Crystal; Symmetry; Case; Method; Electron effective mass m* [m_e]
Ga4Al4Te3SeS4; P3m1; -3% uniaxial strain along [11-20]; r2SCAN+D3(BJ); 0.51
Sr2CaNSb; Imma; -; r²SCAN; 0.17